DFT results

amorphous mixed oxide of indium, gallium and zinc in the atomic proportions 3:1:2, O atom (neighbours In at 2.09 Å (which has 5 O), In at 2.16 Å (6 O), In at 2.19 Å (6 O); 3.59 Å from the defect) at an O vacancy (charge +2; the missing O was bonded to 2 In and 1 Ga; nearest metals Ga at 2.4 Å, In at 2.6 Å, Ga at 3.2 Å, In at 3.3 Å and Zn at 3.4 Å)
functional: r2SCAN ΔSCF
remark: not checked against measurements; a learned potential made the glass; without the cell's charged background, about 0.2 eV higher per unit of positive charge
core-level O 1s binding-energy shift (relative to its element's mean in the defect-free film): -0.16 eV

the gas-phase dissociation CrI3⁻ → CrI2 + I⁻
functional: ωB97M-V//ωB97X-D3(BJ)
remark: not checked against measurements
dissociation energy at 0 K: 2.63 eV

GaAl7N8 (gallium aluminum nitride) [Cm], substitutional Ni on the Ga site (Ni_{Ga}), atomically ordered alloy
functional: hybrid DFT (HSE06)
remark: this method missed its lab check on levels
emission width at 300 K (electron capture at charge 0): 0.58 eV

amorphous mixed oxide of indium, gallium and zinc in the atomic proportions 1:2:1, O atom (bonded to 2 Ga and 1 Zn at 1.84 to 1.97 Å), sample 2, generated by quenching, no defect introduced
functional: HSE06 on r2SCAN geometries
remark: such values missed their lab check; a learned potential made the glass; the sign means little, as η is near 1
quadrupole coupling C_Q of ¹⁷O: 5.66 MHz

zinc-blende SiGe [F-43m], Ge interstitial (Ge_{i}), chemically ordered alloy, total spin moment of 0 μ_B in the +2 charge state and 1 μ_B in the +1 charge state
functional: hybrid DFT (HSE06)
remark: one charge is never the lowest (negative U); such values missed their lab check
relaxation energy (charge +2, from the geometry of charge +1): 0.10 eV
Huang Rhys factor (charge +2, from the geometry of charge +1): 6.0
effective phonon energy (charge +2, along the +2/+1 configuration coordinate): 16 meV
relaxation energy (charge +1, from the geometry of charge +2): 0.08 eV
Huang Rhys factor (charge +1, from the geometry of charge +2): 5.0
effective phonon energy (charge +1, along the +2/+1 configuration coordinate): 15 meV

Si(100)-(2×1) passivated with one H per dimer atom (two per dimer), etch step (*Si)2(*SiH)SiH + F2(g) → (*Si)2(*SiH)SiF + HF(g) (F2 replacing H), 1.18 nm² supercell
functional: RPBE//r2SCAN+rVV10
remark: r2SCAN+rVV10 missed its lab check on barriers; a lower path may exist; no saddle was found
overall barrier (largest rise from any state to a later one, desorption included): 0.07 eV

OH on Mo(110)
functional: optB88-vdW//rev-vdW-DF2
remark: the same calculation in rev-vdW-DF2 missed its lab check
formation energy (against H2O(g) and H2(g)): -1.47 eV

gaseous 2-C4F6⁻, doublet, anion of: hexafluoro-2-butyne
functional: ωB97X-D3(BJ)
Hirshfeld charge on each F atom: -0.13 e
least positive Hirshfeld charge on one C atom: -0.29 e
most positive Hirshfeld charge on one C atom: 0.17 e
Hirshfeld spin population on each F atom: 0.00
lowest Hirshfeld spin population on one C atom: 0.08
highest Hirshfeld spin population on one C atom: 0.39

clean Ru(0001) vs. amorphous SiO2 with 4.1 OH/nm², initial uptake of pentakis(dimethylamido)tantalum after the inhibitor (dimethylamino)trimethylsilane (100 Pa; a layer with a one-molecule gap in each cell wherever it stays), gas-phase precursor at a pressure of 10 Pa
functional: transition-state theory on r2SCAN+rVV10 (no better than guessing on published processes)
remark: this method missed its lab check on sticking probabilities; first steps on ideal surfaces, not a film's selectivity; one patch of a glass that a learned potential made; the slab has a lower form; this approach missed its lab check on selectivity; uptake on Ru(0001) may be too high; uptake on SiO2 may be too high
log10 of the uptake rate on Ru(0001) over that on SiO2 (250 °C): 6.2

an extra Sr atom in amorphous Si3N4, Fermi level at mid-gap
functional: HSE06 on r2SCAN geometries
remark: not checked against measurements; a learned potential made the glass; no lower charge was tried; the guest binds to a flaw of the glass in some cells
most stable charge state: 0.00 e

clean NiSi(010) (Pnma setting, b the shortest axis), surface Ni atom (bonded to H and 5 Si, and to Si of the adsorbate; 0.2 Å above the adsorbate-free surface's top heavy atom) beside intact adsorbed SiH3(NiPr2), surface concentration Γ = 0.89 nm⁻²
functional: PBEsol ΔSCF on r2SCAN+rVV10 geometries
remark: its lab check passed, but had no case like this; the thin slab distorts; the surface is metastable, as it has a lower form
core-level Ni 2p3/2 binding-energy shift (relative to the substrate's own line): -0.43 eV

Ge(111) with a single hydrogen atom chemisorbed on each first-layer germanium atom, etch step (*Ge)3GeH + HBr(g) → (*Ge)3GeBr + H2(g) (HBr replacing H), cell area 1.25 nm²
functional: HSE06-D3(BJ)//r2SCAN+rVV10 with a CCSD(T) cluster correction
remark: r2SCAN+rVV10 missed its lab check on barriers
activation barrier (from the adsorbed state): 1.33 eV
transition-state energy (relative to the separated reactants): 1.18 eV
reverse barrier (from the adsorbed products): 2.11 eV
overall barrier (largest rise from any state to a later one, desorption included): 1.33 eV

cubic Y2O3 [Ia-3], C migration by the interstitial mechanism, path: the lowest for long-range travel, charge +4
functional: hybrid DFT (HSE06)
remark: a rival form or path lies close; not checked against measurements
migration volume (positive if pressure raises the barrier): -2.5 Å³
slope of the migration barrier with tensile biaxial strain in the (001) plane (minimum over orientations): -68 meV/%
slope of the migration barrier with tensile biaxial strain in the (001) plane (maximum over orientations): 79 meV/%
slope of the migration barrier with tensile strain under uniaxial stress along [110] (minimum over orientations): -46 meV/%
slope of the migration barrier with tensile strain under uniaxial stress along [110] (maximum over orientations): 89 meV/%

low-density a-InGaZnO4 model with ρ = 5.24 g·cm⁻³, In atom (neighbours O at 2.05, 2.05, 2.10 and 2.10 Å; nearest metal Zn at 3.24 Å; 3.48 Å from the defect) at interstitial H (charge 0; as H on metal; nearest metals In at 2.3 Å, Ga at 3.1 Å, In at 3.1 Å, Zn at 3.2 Å and In at 3.2 Å)
functional: HSE06 on r2SCAN geometries
remark: a learned potential made the glass; this form is never the stable one in HSE06
net s spin on the atom (in its PAW sphere): -0.001 electrons
net p spin on the atom (in its PAW sphere): -0.001 electrons
net d spin on the atom (in its PAW sphere): 0.000 electrons

the aqueous reaction NH3 + SiH(SiH3)3 → SiH(NH2)(SiH3)2 + SiH4, undissociated molecules at 1 mol/L in pure water, no explicit solvent
functional: LC-ωPBE-D3(BJ)/SMD//B3LYP-D4
remark: checked against only a few measurements
Gibbs energy of reaction at 25 °C: -13.6 kJ/mol

the gas-phase dissociation Hdmpd → dmpd + H, parent molecule: 2,4-dimethyl-1,3-pentadiene, dmpd: 2,4-dimethylpentadienyl radical
functional: r2SCAN-D4//ωB97X-D3(BJ)
remark: not checked against measurements
bond dissociation energy at 0 K: 3.26 eV

reaction RhCp(CO)2* → Rh(cyclo[CCHCHCHCH])(CO)2* + H* on Si-terminated MnP-type RhSi(011) (axes b < a < c)
functional: harmonic transition-state theory on optB88-vdW//rev-vdW-DF2
remark: the same calculation in rev-vdW-DF2 missed its lab check on barriers
log10 of the forward rate constant in s⁻¹ (200 °C): -1.6
log10 of the forward rate constant in s⁻¹ (300 °C): 0.9
log10 of the forward rate constant in s⁻¹ (400 °C): 2.7
log10 of the backward rate constant in s⁻¹ (300 °C, per site at unit coverages): -2.5
log10 of the reaction probability per collision from the gas (300 °C): -0.4

gas-phase dissociative ionization e⁻ + SiF3(SMe) → SiF3 + SMe⁺ + 2 e⁻
functional: r2SCAN-D4//ωB97X-D3(BJ)
remark: not checked against measurements
thermochemical threshold energy at 0 K: 12.89 eV

slab model of the orthorhombic Pca21 HfO2 (100) surface (free-standing, 6 cation layers), c-axis polarization, 3 H2O added to each side of the slab, in-plane cell area 25 Å²
functional: one-shot HSE06 on r2SCAN+rVV10 orbitals and geometries
remark: this method missed its lab check; some molecules are loosely bound and turn easily; sensitive to the arrangement of H; the k-mesh can miss a band edge
ionisation energy (from the bulk band edge, face with the higher vacuum level): 7.19 eV
ionisation energy (from the bulk band edge, face with the lower vacuum level): 7.16 eV

gaseous RhOF⁻, quartet, anion of: fluorooxorhodium
functional: r2SCAN-D4//ωB97X-D3(BJ)
remark: the doublet is spin-contaminated, so the true gap may differ much
electronic energy of the doublet relative to the quartet: 0.15 eV

decomposition of surface-bound CH3C(N)CHO to surface-bound CH3C(N)CO and hydrogen adatom on Cu(111)
functional: r2SCAN+rVV10//rev-vdW-DF2
remark: not checked against measurements
reaction energy (each species adsorbed separately): 0.57 eV

the reaction RhO(chd)* → RhO* + chd* on Rh(211), chd: 1,3-cyclohexadiene
functional: optB88-vdW//rev-vdW-DF2
remark: the same calculation in rev-vdW-DF2 missed its lab check; the barrier may be too low, as DFT didn't follow the whole path
activation barrier from the adsorbed reactant: 0.14 eV

the gas-phase reaction CH3C(CH3)NCCH → CH3CNCCH + CH3
functional: a collision-limit estimate on r2SCAN-D4//PBE0-D3(BJ) with Lindemann falloff
remark: not checked against measurements
log10 of an upper bound on the rate constant in s⁻¹ (300 °C, in 100 Pa of N2): -13.9

one W atom on a perfect, vacancy-free 1H-MoS2 ML sheet (freestanding)
functional: RPBE on r2SCAN+rVV10 geometries
remark: the same calculation in r2SCAN+rVV10 missed its lab check; a lower state that displaces an atom of the sheet isn't counted
binding energy (at its deepest site, against the free atom, positive if bound): 2.83 eV